Simulation summary

## Ta$_{2}$VC$_{2}$ (Immm, no. 71)
r2SCAN meta-GGA results
volume per atom: 12.0 Å3/atom

## RhRb$_{3}$Cl$_{6}$ (P$\bar{3}$m1, no. 164)
HSE06 hybrid DFT results
computed energy band gap: 3.63 eV

## Ga3AlN3As (Cm), Si substituting for Ga (next to 4 N), 5.56% Si
DFT (PBEsol) results
density of states within about 0.4 eV of the Fermi energy: 0.075 states/eV per atom

## AuWTa (100) (P4/nmm, no. 129), film thickness 4.9 Å
r2SCAN meta-GGA results
γ$_{surf}$: 2.72 J m-2

## Mg$_{2}$CaS$_{3}$ (010) (Immm, no. 71), film thickness 10.8 Å
r2SCAN meta-GGA results
ionisation energy: 5.45 eV

## HfSHBr, Ta substituting for Hf in a sheet, 1/9 substitution
TASK results
remark: doubtful
workfunction: 4.87 eV

## Al$_{8}$Ga$_{2}$V (P$\bar{1}$, no. 2)
PET-OMAD-S (machine-learned potential) results
Hill shear modulus: 34.15 GPa
Hill-averaged Young's modulus: 90.34 GPa
Poisson's ratio (Voigt–Reuss–Hill average): 0.323
speed of sound (longitudinal, polycrystalline): 5.776 km s⁻¹
aggregate shear-wave velocity V$_{S}$: 2.955 km s⁻¹
Debye temperature Θ$_{D}$ from the average sound velocity: 393.8 K

## ZnBa$_{2}$O$_{3}$ (C2/c, no. 15), S substituting for O (site 3 of 4), 1/12 substitution
HSE06 hybrid DFT results
computed largest eigenvalue gap in the neighborhood of the Fermi level: 4.245 eV
computed HOMO-LUMO gap: 4.245 eV

## Sn$_{4}$AgAuNi$_{2}$ (C2/m, no. 12)
PET-OMat-S (machine-learned potential) results
Hill shear modulus: 32.34 GPa
Hill-averaged Young's modulus: 85.69 GPa
Poisson's ratio (Voigt–Reuss–Hill average): 0.325
speed of sound (longitudinal, polycrystalline): 3.683 km s⁻¹
aggregate shear-wave velocity V$_{S}$: 1.876 km s⁻¹
Debye temperature Θ$_{D}$ from the average sound velocity: 229.6 K

## Au4In5Sn3 (Fmm2), neutral In vacancy (site 1 of 3), 24-atom cell
r2SCAN meta-GGA results
average outward relaxation of the first-neighbor shell around the defect: 0.085 Å
maximum atomic displacement in the host lattice: 0.250 Å

## Al$_{3}$Ga$_{3}$As$_{2}$Sb$_{4}$ (Pm, no. 6), neutral Ga-on-Sb antisite (site 3 of 4), 24 atoms per supercell, pure elements as reference
SevenNet-l3i5 (machine-learned potential) results
formation energy: 1.04 eV

## GaAlCu$_{6}$Zr$_{4}$ (Fmm2, no. 42)
PET-OMat-S (machine-learned potential) results
volume per atom: 16.0 Å3/atom

## A15 W, Ca at a substitutional site (12-fold site), 1/32 substitution
DFT-LDA results
density of states within about 0.4 eV of the Fermi energy: 0.576 states/eV per atom

## NiFe$_{2}$Mn (11$\bar{2}$0) (P3m1, no. 156), film thickness 7.3 Å
r2SCAN meta-GGA results
density of states within about 0.2 eV of the Fermi energy: 0.747 states/eV per atom
electron spin polarization in an energy window around E$_{F}$: -56.77 %
maximum site-projected spin moment: 4.210 μ_B

## Al$_{3}$BNP$_{3}$ (Cm, no. 8)
r2SCAN meta-GGA results
enthalpy of formation: -0.51 eV/atom

## Ir$_{3}$Ti$_{4}$ (P$\bar{1}$, no. 2), neutral missing Ti atom (site 5 of 5), Ti-rich limit, 28-atom supercell
HSE06 hybrid DFT results
remark: doubtful: it includes the strain energy of another functional's geometry
formation energy: 2.86 eV